[r²SCAN] Cd2HgS3 [I-4m2], +2% biaxial strain in the (001) plane (remark: without LO-TO splitting): top zone-centre optical mode = 273 cm⁻¹
[GGA-PBE] AlGa2In2P5 [R3m], at 1 GPa: cell volume per atom = 22.8 Å³/atom